Computed values

Q: What does HSE06 give for AlBSb2 in P-4m2?
A: The computed band-gap energy is 0.50 eV.

Task: estimate the LDA result for cubic double perovskite Sr2ZnMoO6.
Answer: ΔE_f -2.72 eV atom⁻¹

Q: What does PBE+D3(BJ) give for a 2D slab of tungsten diselenide (two layers, parallel, Se over W)?
A: The interlayer binding energy E_b of the two sheets is 0.554 J/m2.

Task: estimate the PBEsol result for SnGeSi2O8 in Pm (1 + 1 superlattice).
Answer: electron effective mass 0.34 mₑ

Task: estimate the r²SCAN result for NaAgCl2 in Pmmn (2 + 2 superlattice).
Answer: computed band-gap energy 2.82 eV

Q: What does PBEsol give for Mg3In3SiGe in Pm (1 + 1 superlattice)?
A: The electronic density of states near the Fermi level (within about 0.4 eV) is 0.369 states/eV per atom.

Task: estimate the MACE-MPA-0 (machine-learned potential) result for Fe2SbSe in P-6m2.
Answer: average volume per atom 16.4 Å3/atom

Task: estimate the PBE+D3(BJ) result for Hf2S2TeSe in P3m1 (1 + 1 superlattice).
Answer: single-crystal elastic constant C44 13.15 GPa and ν (Hill average) 0.214